Task: estimate the PBEsol result for wurtzite gallium nitride (space group P6₃mc) (+2% biaxial strain parallel to (0001)).
Answer: strain perpendicular to the (0001) plane -0.950 %

Task: estimate the PET-OMat-S (machine-learned potential) result for Cr₃Te₄ (space group C2/m) (-3% biaxial strain parallel to (010)).
Answer: strain-induced change in total energy 11.47 meV atom⁻¹ and mean in-plane normal stress in the tension-positive convention -2.546 GPa